Simulation summary

crystal & case & theory & remark & energy change of the surface reaction, each species adsorbed on its own [eV] \\
\hline
the reaction SiH4* → SiH3* + H* on Ru/Si-terminated CsCl-type RuSi(110) precovered with 3.1 PF3 per nm² & 0.97 nm² cell & r²SCAN+rVV10//rev-vdW-DF2 & not checked against measurements & -0.23 \\